BaGe2B2O8 (P-3c1), temperature: 300 by Boltzmann equation in r²SCAN -> mean ratio of phonon line width to phonon frequency at 300 K (DFT-BTE, r2SCAN) 10.3 %
Ra2GeO4 (Pnma), temperature: 300 by Boltzmann equation in r²SCAN -> mean ratio of phonon line width to phonon frequency at 300 K (DFT-BTE, r2SCAN) 8.6 %
LiLuO2 (I41/amd), temperature: 300 by Boltzmann equation in r²SCAN -> mean ratio of phonon line width to phonon frequency at 300 K (DFT-BTE, r2SCAN) 22.7 %
LaPtSb (F-43m), temperature: 300 by Boltzmann equation in r²SCAN -> mean ratio of phonon line width to phonon frequency at 300 K (DFT-BTE, r2SCAN) 13.0 %